Crystal & Space group & Functional & Result \\
\hline
Y3Co2 & Pnnm & r2SCAN meta-GGA & closest Co–Co contact distance 2.26 Å; closest Y–Co contact distance 2.79 Å \\
P4S6 & P2_1/m & HSE06 hybrid DFT & theoretical lowest direct bandgap 3.00 eV; theoretical fundamental gap including spin–orbit effects 2.86 eV \\
TbGa6 & P4/nbm & r2SCAN meta-GGA & volume 18.9 Å^3/atom \\
ScFe22B6 & Fm-3m & r2SCAN meta-GGA & scandium 3d density of states at the Fermi energy per eV per scandium atom 0.31; iron 3d density of states at the Fermi energy per eV per iron atom 0.50; boron 2p density of states at the Fermi energy per eV per boron atom 0.15 \\
Sc2MnFe2 & Pmmn & r2SCAN meta-GGA & absolute value of eQV_zz/h at the manganese nucleus 35.1 MHz; highest-frequency Mn NQR line 10.0 MHz; zz component of the Fe electric-field-gradient tensor in its principal axis system -5.68 ×10²¹ V/m²; asymmetry parameter η of the Fe EFG tensor 0.56 \\
YPt2Si & Cmcm & r2SCAN meta-GGA & bulk modulus 166 GPa \\
Mg17Zn11Al & Cm & r2SCAN meta-GGA & closest Zn–Zn contact distance 2.58 Å; closest Zn–Al contact distance 2.62 Å; closest Mg–Zn contact distance 2.78 Å; closest Mg–Al contact distance 2.84 Å; closest Mg–Mg contact distance 2.95 Å \\
Li2PuSe3 & C2/m & r2SCAN meta-GGA & energy above the convex hull 18 meV atom⁻¹; crystal binding energy relative to isolated atoms 3.86 eV per atom; D_calc 6.02 g/cm^3; energy of formation including the spin-orbit interaction -1.540 eV per atom \\